[r2SCAN+rVV10] SbSiSe3 (R-3), (0001) slab, 3 Se termination above Si, from the bulk band edges: ionisation energy = 5.1 eV
[DFT-HSE06] Ge3Te2Se (P3m1), (10-10) slab, half a layer of GeSe termination above GeTe, from the bulk band edges: ionisation energy = 4.7 eV
[DFT-HSE06] Ba3SrNb2O9 (P63/m), (10-10) surface, ending in 2 Ba (out of Ba2Nb2) over 2 O, O, O, 2 Nb (out of Ba2Nb2) and 2 O, from the bulk band edges: ionisation energy = 4.8 eV
[DFT-r2SCAN] Na4P4O8N4H4·2H2O (C2/c), (100) slab, half a layer of Na2H2 termination above O, from the bulk band edges: ionisation energy = 4.8 eV
[DFT-r2SCAN] BeCu2GeS4 (I-42m), (001) slab, half a layer of Cu termination above 2 S, from the bulk band edges: ionisation energy = 4.5 eV
[DFT-r2SCAN] sodium gallium chromium oxide (NaGaCr2O8) (C2/m), (001) slab, half a layer of Na termination above O, from the bulk band edges: ionisation energy = 6.5 eV
[r2SCAN+U] MnPO4·H2O (C2/c), (010) slab, 2 O termination above 2 H and P, from the bulk band edges: ionisation energy = 8.1 eV
[DFT-HSE06] titanium ruthenium arsenide (Ti2Ru3As2) (R3m), (01-12) slab, Ru termination above 2 Ti, from the bulk band edges: ionisation energy = 3.9 eV
[DFT-r2SCAN] holmium sesquioxide (Ho2O3) (Ia-3), (110) slab, Ho termination above Ho3O6, from the bulk band edges (remark: 4f levels left out): ionisation energy = 5.2 eV
[DFT-HSE06] YVO8Se2 (Aem2), (110) slab, O termination above O and O, from the bulk band edges: ionisation energy = 7.8 eV
[DFT-HSE06] barium phosphide (BaP2) (P2_1/c), (001) slab, P termination above Ba and P, from the bulk band edges: ionisation energy = 3.9 eV
[DFT-HSE06] GeSiS3 (P2_1/c), (100) slab, S termination above Si, from the bulk band edges: ionisation energy = 6.4 eV
[DFT-HSE06] Ba2TeSe5 (Cm), (001) slab, Se termination above Ba, from the bulk band edges: ionisation energy = 4.6 eV
[r2SCAN+rVV10] bismuth indium sulfide (BiInS3) (Pnma), (001) slab, S termination above Bi, from the bulk band edges: ionisation energy = 6.2 eV
[DFT-r2SCAN] barium zirconium oxide (BaZrO3) (I4/mcm), (110) slab, ZrO2 termination above BaO, from the bulk band edges: ionisation energy = 5.7 eV
[DFT-HSE06] SnP4O12 (Pbcn), (010) slab, SnP2O4 termination above 2 O, from the bulk band edges: ionisation energy = 9.6 eV
[DFT-r2SCAN] Ba2PtHfO6 (Fm-3m), (111) surface, ending in half a plane of Pt over BaO3, from the bulk band edges: ionisation energy = 4.4 eV
[r2SCAN+rVV10] CaSb2F8 (C2/m), (110) surface, ending in F over F and Sb, from the bulk band edges: ionisation energy = 7.3 eV
[DFT-r2SCAN] yttrium copper oxide (YCuO3) (Pnma), (110) slab, half a layer of O termination above half a layer of O and Y, from the bulk band edges: ionisation energy = 6.6 eV
[DFT-HSE06] NdSBr (P2_1/c), (100) slab, Br termination above Nd, from the bulk band edges (remark: 4f levels left out): ionisation energy = 7.0 eV
[DFT-HSE06] 2-manganese tetraphosphide, (010) slab, P termination above P and Mn, from the bulk band edges: ionisation energy = 5.8 eV
[DFT-HSE06] sodium neodymium sulfide (NaNdS2) (R-3m), (10-11) slab, half a layer of Na termination above S, from the bulk band edges (remark: 4f levels left out): ionisation energy = 5.8 eV
[DFT-HSE06] tilasite (CaMgAsO4F), (100) slab, O termination above O and CaMgAsF, from the bulk band edges: ionisation energy = 8.7 eV
[DFT-HSE06] hexagonal barium metatitanate, (10-10) slab, half a layer of Ba2Ti2 termination above O, from the bulk band edges: ionisation energy = 4.2 eV
[DFT-r2SCAN] dysprosium silver selenide (DyAgSe2) (P2_12_12_1), (001) slab, Se termination above DyAg, Se and Se, from the bulk band edges (remark: 4f levels left out): ionisation energy = 6.0 eV
[DFT-HSE06] indium aluminum nitride (InAl7N8) (Cm), (021) slab, Al4N3 termination above N, from the bulk band edges: ionisation energy = 6.7 eV
[DFT-HSE06] rubidium nickel tribromide (RbNiBr3) (P6_3/mmc), (21-30) slab, half a layer of Ni termination above 2 Br, from the bulk band edges: ionisation energy = 6.9 eV
[DFT-HSE06] gallium sesquitelluride (Ga2Te3) (Cc), (010) slab, GaTe2 termination above Te, from the bulk band edges: ionisation energy = 5.2 eV
[DFT-r2SCAN] calcium diazide (Ca(N3)2) (Fddd), (011) slab, N termination above N, N and Ca, from the bulk band edges: ionisation energy = 6.8 eV
[r2SCAN+U] manganese tin fluoride (MnSnF6) (R-3), (10-14) slab, F termination above F, from the bulk band edges: ionisation energy = 8.1 eV
[r2SCAN+rVV10] yttrium triiodide (YI3) (R-3), (10-17) slab, I termination above I and Y, from the bulk band edges: ionisation energy = 6.6 eV
[DFT-HSE06] lanthanum erbium sulfide (LaEr3S6) (P2_1/m), (100) slab, S termination above Er, S and S, from the bulk band edges (remark: 4f levels left out): ionisation energy = 5.7 eV